First-principles data

step in which adsorbed WBr2 and adsorbed H react to give adsorbed WBr and adsorbed HBr on W(110)
functional: rev-vdW-DF2
remark: this method missed its lab check; probably too high; only an estimate, as no saddle converged
transition-state energy relative to the separately adsorbed reactants: 3.06 eV

the reaction Co(CH2CHCH2)* + H* → Co* + CH3CHCH2* on Co(0001)
functional: RPBE//rev-vdW-DF2
transition-state energy relative to the separately adsorbed reactants: 1.22 eV

step in which adsorbed CHCHCHCO and adsorbed O react to give adsorbed CCHCHCO and adsorbed OH on Rh(111)
functional: optB88-vdW//rev-vdW-DF2
remark: the same calculation in rev-vdW-DF2 missed its lab check
transition-state energy relative to the separately adsorbed reactants: 1.33 eV

the reaction C2H5* + O* → CH3CH* + OH* on Ir(111)
functional: r2SCAN+rVV10//rev-vdW-DF2
remark: the same calculation in rev-vdW-DF2 missed its lab check
transition-state energy relative to the separately adsorbed reactants: 1.27 eV

step in which adsorbed CCHCH2CCCH2CH2CO and adsorbed O react to give adsorbed CCHCHCCCH2CH2CO and adsorbed OH on Ru(0001)
functional: r2SCAN+rVV10//rev-vdW-DF2
remark: the same calculation in rev-vdW-DF2 missed its lab check
transition-state energy relative to the separately adsorbed reactants: 1.60 eV

reaction Mo(N(CH3)2)4* + O* → Mo(CH3NCH2)(N(CH3)2)3* + OH* on Mo(111)
functional: RPBE//rev-vdW-DF2
transition-state energy relative to the separately adsorbed reactants: 0.73 eV

the reaction Al(CH3)2* + NiCl2* → Al(CH3)2Cl* + NiCl* on Al/Ni-terminated NiAl(110)
functional: rev-vdW-DF2
remark: this method missed its lab check; the saddle is only one stage's, and another may be higher; DFT didn't follow the whole path
transition-state energy relative to the separately adsorbed reactants: 0.33 eV

the reaction Si2H6* + Cl* → SiH3SiH2* + HCl* on Si-terminated MnP-type RhSi(011) (axes b < a < c)
functional: rev-vdW-DF2
remark: this method missed its lab check; a lower minimum lies just before the saddle; further bonds break past the saddle
transition-state energy relative to the separately adsorbed reactants: 1.05 eV

reaction AlH(CH3)2Cl* + RuCl(CO)3* → Ru(CH3)Cl(CO)3* + AlH(CH3)Cl* on the Al-terminated RuAl(100) surface
functional: optB88-vdW//rev-vdW-DF2
remark: the same calculation in rev-vdW-DF2 missed its lab check
transition-state energy relative to the separately adsorbed reactants: 1.70 eV

reaction Ru(Cp)* + H* → Ru* + CpH* on Ru/Si-terminated CsCl-type RuSi(110)
functional: r2SCAN+rVV10//rev-vdW-DF2
remark: the same calculation in rev-vdW-DF2 missed its lab check; the saddle is only one stage's, and another may be higher; DFT didn't follow the whole path
transition-state energy relative to the separately adsorbed reactants: 2.99 eV

surface reaction hfac(ads) + N2H4(ads) → Hhfac(ads) + NH2NH(ads) on Cu(111), Hhfac: hexafluoroacetylacetone (enol), hfac: hexafluoroacetylacetonate
functional: optB88-vdW//rev-vdW-DF2
remark: the same calculation in rev-vdW-DF2 missed its lab check; a lower minimum lies just before the saddle
transition-state energy relative to the separately adsorbed reactants: 0.39 eV

step in which adsorbed BH3 and adsorbed Cl react to give adsorbed BH2 and adsorbed HCl on Ni(111)
functional: RPBE//rev-vdW-DF2
remark: probably too high; only an estimate, as no saddle converged
transition-state energy relative to the separately adsorbed reactants: 1.47 eV

reaction of adsorbed Ti(C2H5)F3 with adsorbed H to form adsorbed TiF3 and adsorbed C2H6 on the Al-terminated (110) facet of Al3Ti
functional: rev-vdW-DF2
remark: this method missed its lab check
transition-state energy relative to the separately adsorbed reactants: 0.76 eV

the reaction NH* + O* → OH* + N* on Al/Co-terminated CoAl(110)
functional: optB88-vdW//rev-vdW-DF2
remark: the same calculation in rev-vdW-DF2 missed its lab check
transition-state energy relative to the separately adsorbed reactants: 1.49 eV

reaction Ni(tmeda)Cl2* + SiI3* → Ni(tmeda)Cl* + SiClI3* on Ni/Si-terminated NiSi(111), tmeda: tetramethylethylenediamine
functional: optB88-vdW//rev-vdW-DF2
remark: the same calculation in rev-vdW-DF2 missed its lab check; the path may rise further; only an estimate, as no saddle converged
transition-state energy relative to the separately adsorbed reactants: 0.55 eV

reaction TiI4* + SiI3* → TiI3* + SiI4* on Si-terminated C49-TiSi2(021) (axes a < c < b)
functional: optB88-vdW//rev-vdW-DF2
remark: the same calculation in rev-vdW-DF2 missed its lab check; the surface itself rearranges; an adsorbate has partly split; close to its periodic image, so may depend on the cell's size; further bonds break past the saddle; the top lies below the separated reactants or products
transition-state energy relative to the separately adsorbed reactants: 0.56 eV

surface step RhH(PF3)4* + H* → Rh(PF3)4* + H2* on the Al/Rh-terminated (110) face of RhAl
functional: optB88-vdW//rev-vdW-DF2
remark: the same calculation in rev-vdW-DF2 missed its lab check; the barrier may be too low, as DFT didn't follow the whole path
transition-state energy relative to the separately adsorbed reactants: 0.67 eV

the reaction SiCl* + H* → HCl* + Si* on Si-terminated Mo3Si(110)
functional: r2SCAN+rVV10//rev-vdW-DF2
remark: the same calculation in rev-vdW-DF2 missed its lab check; only an estimate, as no saddle converged
transition-state energy relative to the separately adsorbed reactants: 1.31 eV